First-principles data

orthorhombic Cu₃AsSe₄ (Pmn2₁, no. 31) was studied in HSE, where its density of states within about 0.4 eV of the Fermi level equals 0.069 states/eV per atom. La substituting for Ba in BaSrGe2 (Pmc21) (1 in 8) was studied in HSEsol, where its density of states within about 0.4 eV of the Fermi level equals 0.351 states/eV per atom. trigonal HgSbAs (P3m1, no. 156) was studied in HSE (remark: doubtful), where its density of states within about 0.4 eV of the Fermi level equals 0.231 states/eV per atom. Within vdW-DF2, tetragonal Nb₃B₂ (P4/mbm, no. 127) is found to have a density of states within about 0.4 eV of the Fermi level of 0.322 states/eV per atom. Within r²SCAN, the neutral Al vacancy in monoclinic In₃Al₂As₅ (C2/m, no. 12) (30-atom supercell) is found to have a density of states within about 0.4 eV of the Fermi level of 0.478 states/eV per atom. Within GGA-PBEsol, Ta substituting for Ti (site 1 of 3) in HfTi3C2As2 (P3m1) (1 in 12) is found to have a density of states within about 0.4 eV of the Fermi level of 0.522 states/eV per atom. Neutral Pt on the Zr site in hexagonal Zr₃Ti₂Pt₃ (P6₃/mcm, no. 193) (32-atom supercell) was studied in HSE, where its density of states within about 0.4 eV of the Fermi level equals 0.697 states/eV per atom. monoclinic HfTiZr₂O₂ (Pm, no. 6) was studied in PBEsol+U, where its density of states within about 0.4 eV of the Fermi level equals 0.365 states/eV per atom. Within v2-sregTM, a Sb-on-Mo substitution (site 2 of 2) in orthorhombic TaMo₂ReSe₈ (Pmm2, no. 25) (on 1 of 4 sublattice sites) is found to have a density of states within about 0.4 eV of the Fermi level of 0.363 states/eV per atom, a spin polarisation near the Fermi level of -0.83 %, a net spin moment of the cell of 0.146 μB and a largest spin moment on one atom of 0.065 μB. Within GGA-PBEsol, trigonal LaPt₂B (P3₂12, no. 153) is found to have a density of states within about 0.4 eV of the Fermi level of 0.339 states/eV per atom. tetragonal CoNiCr₄S₈ (I4̄m2, no. 119) was studied in r²SCAN (remark: doubtful), where its density of states within about 0.4 eV of the Fermi level equals 0.400 states/eV per atom, its spin polarisation near the Fermi level equals 33.71 % and its largest spin moment on one atom equals 2.953 μB. Within HISS, Pb substituting for In in LaNi2In (Pmma) (1 in 8) is found to have a density of states within about 0.4 eV of the Fermi level of 0.390 states/eV per atom. Within LDA, a Cd-on-Ti substitution in L12 TiPt₃ (Pm3̄m, no. 221) (on 1 of 8 sublattice sites) (remark: doubtful) is found to have a density of states within about 0.4 eV of the Fermi level of 0.475 states/eV per atom. Within GGA-PBEsol, cubic IrPtSi (F4̄3m, no. 216) is found to have a density of states within about 0.4 eV of the Fermi level of 0.319 states/eV per atom. Within WC, Zn5NiSe8 (F-43m) is found to have a density of states within about 0.4 eV of the Fermi level of 0.720 states/eV per atom. Within HSE06+D3(BJ), the neutral S vacancy (next to 1 Mo and 2 Ta) in orthorhombic Ta₂MoVS₈ (Pmm2, no. 25) (24-atom supercell) is found to have a density of states within about 0.4 eV of the Fermi level of 0.172 states/eV per atom, a spin polarisation near the Fermi level of -18.72 %, a net spin moment of the cell of 5.212 μB and a largest spin moment on one atom of 1.497 μB. A Te-on-As substitution (next to 4 Ga) in trigonal Ga₃AlN₂As₂ (P3m1, no. 156) (12.5% Te doping) was studied in LDA, where its density of states within about 0.4 eV of the Fermi level equals 0.145 states/eV per atom. A Pd-on-Ni substitution (11-fold site) in hexagonal dinickel germanide (Ni₂Ge) (P6₃/mmc, no. 194) (on 1 of 24 sublattice sites) was studied in HISS, where its density of states within about 0.4 eV of the Fermi level equals 0.354 states/eV per atom. Within HSE12s, neutral interstitial H in orthorhombic Mg₅Sc₆Al (Cmmm, no. 65) (36-atom supercell) is found to have a density of states within about 0.4 eV of the Fermi level of 0.686 states/eV per atom. A neutral Co-on-Rh antisite in La8Rh3Co (R-3m) (24-atom cell) was studied in GGA-PBEsol, where its density of states within about 0.4 eV of the Fermi level equals 0.982 states/eV per atom. A Cd-on-Mg substitution in tetragonal SrMgTiPt₂ (I4̄m2, no. 119) (on 1 of 5 sublattice sites) was studied in r²SCAN, where its density of states within about 0.4 eV of the Fermi level equals 0.838 states/eV per atom. Within r2SCAN+D3(BJ)-ATM, neutral Al on the vanadium site in tetragonal V₂CuAl (P4/mmm, no. 123) (32-atom supercell) is found to have a density of states within about 0.4 eV of the Fermi level of 0.699 states/eV per atom. Within r²SCAN, neutral Pd on the In site in tetragonal PdCu₂In (P4/mmm, no. 123) (32-atom supercell) is found to have a density of states within about 0.4 eV of the Fermi level of 0.323 states/eV per atom. Within GGA-PBEsol, a Si-on-Sn substitution in Heusler TiNi₂Sn (on 1 of 8 sublattice sites) is found to have a density of states within about 0.4 eV of the Fermi level of 0.647 states/eV per atom. Within r²SCAN, tetragonal CaLa₂CoBi (P4/mmm, no. 123) is found to have a density of states within about 0.4 eV of the Fermi level of 0.542 states/eV per atom. A neutral Ta interstitial in Sr2TaO4 (I4/mmm) (35-atom cell) was studied in HSE (remark: doubtful: the average over energy may be far from the value at the Fermi level itself, and can even change the other way), where its density of states within about 0.4 eV of the Fermi level equals 0.069 states/eV per atom. Neutral As on the B site (site 2 of 4) in monoclinic InAl₃B₄As₈ (Cm, no. 8) (48-atom supercell) was studied in HSE12, where its density of states within about 0.4 eV of the Fermi level equals 0.039 states/eV per atom. Within rev-vdW-DF2, monoclinic Hf₆Te₇Se₅ (Pm, no. 6) is found to have a density of states within about 0.4 eV of the Fermi level of 0.225 states/eV per atom and an energy of mixing from HfSe2 and HfTe2 in the R-3m structure of 10.80 meV/atom. Ta substituting for Ti in TiV5W2 (I4/mmm) (1 in 4) was studied in r²SCAN, where its density of states within about 0.4 eV of the Fermi level equals 1.324 states/eV per atom. Neutral Ag on the Mn site in tetragonal MnPt₂Ag (P4/mmm, no. 123) (32-atom supercell) was studied in r2SCAN+rVV10, where its density of states within about 0.4 eV of the Fermi level equals 0.462 states/eV per atom, its spin polarisation near the Fermi level equals -2.02 %, its net spin moment of the cell equals 4.524 μB and its largest spin moment on one atom equals 4.106 μB. Within r²SCAN, the neutral Cu vacancy (site 1 of 5) in tetragonal Ti₆Cu₅Al (P4mm, no. 99) (48-atom supercell) is found to have a density of states within about 0.4 eV of the Fermi level of 0.549 states/eV per atom. Within HSE, tetragonal Ba₂GaBi₅ (I4mm, no. 107) is found to have a density of states within about 0.4 eV of the Fermi level of 0.465 states/eV per atom.